DFT results

## Li2TaO3 (space group C2/m)
r2SCAN + spin-orbit coupling results
remark: The undoped crystal's own electrons and holes change the coefficient by 10 μV/K or more up to 10¹⁸ per cm³ at 600 K and up to 10¹⁹ at 900 K, and the second set's often at heavier doping and lower temperature too. Those values hang on the gap, and on giving electrons and holes the same relaxation time. r2SCAN usually makes a gap too narrow. HSE06 gives these bands a gap of 1.46 eV
undoped Seebeck coefficient with scattering by density of states (600 K): 142 μV/K
undoped Seebeck coefficient with scattering by density of states (900 K): 74 μV/K

## In3GaF6 (space group Fmmm)
HSE06 + spin-orbit coupling results
undoped Seebeck coefficient with scattering by density of states (900 K): -433 μV/K